Computed values

Crystal	Symmetry	Functional	Wavelength of the reflectance dip [nm]	Minimum reflectance of the dip [%]
TaRh₂Pt₆	P4₂/mnm, No. 136	r²SCAN	530	59
Sr6Ag5Ga	Immm	r²SCAN	580	38
CaPd2Ga	R-3m	r²SCAN	580	46
USbS	P4/nmm	r²SCAN	480	31